Computed values

Formula	Symmetry	System	Functional	Surface energy [J/m2]
platinum tin antimonide (Pt2Sn3Sb)	No. 224	(111)-oriented surface	r2SCAN	0.43